Computed values

BaNb2Ta2O11 (space group R-3m) was studied in PET-OMat-S+D3(BJ) (machine-learned potential), where its volume equals 17 Å³ per atom.
wurtzite AlN (space group P63mc) (+1.5% biaxial strain in the (0001) plane, other dimensions held) was studied in MEAM (force field), where its energy relative to the unstrained cell equals 7.464 meV/atom and its mean in-plane stress, positive in tension equals 7.340 GPa.
Within rev-vdW-DF2, Ga2PAs (space group F-43m) (remark: doubtful: it includes the strain energy of another functional's geometry) is found to have an energy relative to the P-4m2 order of 2.006 meV/atom.
EuCd2PSb (space group P3m1) was studied in MACE-MPA-0 (machine-learned potential), where its lowest optical phonon at the zone centre (negative if imaginary) equals 58.81 cm⁻¹.